DFT results

Task: estimate the r2SCAN+rVV10 result for triclinic AgBr$_4$Cl (P$\bar{1}$).
Answer: m$_e$* 0.56 m_e

Q: What does r2SCAN+rVV10 give for BiCu3O2(SeO3)2I (Pmmn)?
A: The m$_e$* is 1.60 m_e.

Task: estimate the r2SCAN+rVV10 result for triclinic C$_{11}$H$_{10}$O$_4$ (P$\bar{1}$).
Answer: m$_e$* 14.00 m_e

Task: estimate the r²SCAN result for monoclinic PrAs$_2$ (praseodymium arsenide) (P2$_1$/c).
Answer: m$_e$* 0.40 m_e

Task: estimate the r²SCAN result for orthorhombic Cu$_2$CdSiTe$_2$S$_2$ (Fmm2).
Answer: m$_e$* 0.24 m_e

Q: What does r²SCAN give for GeO2 (I4/m)?
A: The m$_e$* is 0.35 m_e.

Task: estimate the r²SCAN result for Sr2Zn2O2TeS (P3m1).
Answer: m$_e$* 0.30 m_e

Task: estimate the r²SCAN result for TbCu(SO₄)(OH)₃ (Pnma).
Answer: m$_e$* 23.00 m_e

Q: What does r2SCAN+rVV10 give for monoclinic Cs$_2$SiSe$_2$S (C2/m)?
A: The m$_e$* is 1.50 m_e.

Task: estimate the r²SCAN result for orthorhombic Gd$_7$LuO$_{12}$ (gadolinium lutetium oxide) (I2$_1$2$_1$2$_1$).
Answer: m$_e$* 0.64 m_e

Q: What does r2SCAN+rVV10 give for monoclinic TlBiP$_2$Se$_6$ (P2$_1$/c)?
A: The m$_e$* is 0.81 m_e.

Task: estimate the r²SCAN result for orthorhombic NaCuHfSe$_3$ (sodium copper hafnium selenide) (Pnma).
Answer: m$_e$* 0.76 m_e

Task: estimate the r2SCAN+rVV10 result for rhombohedral Tl$_4$Tb$_3$ErS$_8$ (thallium terbium erbium sulfide) (R$\bar{3}$m).
Answer: m$_e$* 1.00 m_e

Task: estimate the r2SCAN+U+rVV10 result for rhombohedral Mn$_3$CrO$_8$ (manganese chromium oxide) (R$\bar{3}$m).
Answer: m$_e$* 4.20 m_e

Task: estimate the r2SCAN+rVV10 result for monoclinic Cs$_2$PaI$_4$Br$_2$ (C2/m).
Answer: m$_e$* 27.00 m_e

Task: estimate the r2SCAN+rVV10 result for rhombohedral RaSrBiAt (R3m).
Answer: m$_e$* 0.16 m_e

Task: estimate the r²SCAN result for In4Sn3O12 (P1).
Answer: m$_e$* 0.20 m_e

Q: What does r²SCAN give for orthorhombic AlF$_3$ (aluminum fluoride) (Cmmm)?
A: The m$_e$* is 0.59 m_e.

Q: What does HSE06 give for tetragonal CaN$_2$ (calcium nitride) (I4/mmm)?
A: The m$_e$* is 0.41 m_e.

Q: What does r2SCAN+rVV10 give for tetragonal Rb$_3$Tl$_2$Cl$_3$F$_2$ (I4/mmm)?
A: The m$_e$* is 1.30 m_e.

Q: What does r²SCAN give for Ba2As6O11 (P1)?
A: The m$_e$* is 4.00 m_e.

Q: What does r2SCAN+rVV10 give for C11H19NO (P21)?
A: The m$_e$* is 3.60 m_e.

Task: estimate the r2SCAN+rVV10 result for triclinic C$_{20}$H$_{23}$N$_3$O$_6$S$_2$ (P1).
Answer: m$_e$* 18.00 m_e

Task: estimate the r2SCAN+rVV10 result for monoclinic C$_7$H$_{15}$BrN$_2$O (P2$_1$).
Answer: m$_e$* 3.00 m_e